Calculated properties

Calculations on Mg2CdZnO4 (space group R-3m) with PBEsol yield a volume of 10.3 Å³ per atom.
With TASK, we obtain for monoclinic BaCa$_2$Pb$_3$S$_6$ (space group No. 12) an electron effective mass of 0.42 electron masses.
With HISS, we obtain for rhombohedral ordered AuGaS$_{1.5}$Se$_{0.5}$ (space group No. 160) a calculated band gap of 0.00 eV.
Calculations on rhombohedral Na$_2$LaO$_6$I (space group No. 148) ((11$\bar{2}$0)-plane biaxial strain: -2%) with r2SCAN yield a volume of 13.5 Å³ per atom.
Calculations on tetragonal SrZnSi$_2$N$_4$ (space group No. 82) with PBEsol yield an electron effective mass of 0.33 electron masses.
With MACE-MPA-0 (machine-learned potential), we obtain for PbB2HfO6 (space group R-3) an elastic constant C44 of 34.56 GPa, a Poisson's ratio (Hill average) of 0.308, a longitudinal speed of sound in a polycrystal of 5.011 km/s, a transverse speed of sound in a polycrystal of 2.642 km/s and an elastic Debye temperature of 377.6 K.
Calculations on A15 V$_3$Ir (uniaxially strained by +1.5% along [001]) with r2SCAN+SOC yield a density of states within about 0.2 eV of the Fermi level of 0.533 states/eV per atom, an energy relative to the unstrained cell of 3.895 meV/atom and a uniaxial stress, positive in tension of 6.125 GPa.
Calculations on Ag2GaBTe2Se2 (space group C2) with vdW-DF3-opt2 (remark: doubtful: it includes the strain energy of another functional's geometry) yield a formation energy of -0.11 eV per atom.
Calculations on cubic HfPdNiGa (space group No. 216) with HSE06 (remark: doubtful: it includes the strain energy of another functional's geometry) yield a formation energy of -0.71 eV per atom.
Calculations on triclinic ordered ZnSn$_{0.75}$Ge$_{0.25}$N$_2$ (space group No. 1) (15 GPa) with PET-OMat-S+D3(BJ) (machine-learned potential) (remark: without LO-TO splitting) yield a highest zone-center phonon of 757 cm⁻¹.
With PBEsol, we obtain for trigonal Mg$_2$MnHgTe$_4$ (space group No. 156) (with the lattice vectors of Mg$_2$CdHgTe$_4$) a largest spin moment on one atom of 4.420 μB.
With AM05, we obtain for W2Co3Cu (space group R-3m) (on the lattice of Nb2Co3Cu) a density of states within about 0.2 eV of the Fermi level of 1.432 states/eV per atom, a spin polarisation near the Fermi level of -18.72 % and a largest spin moment on one atom of 0.466 μB.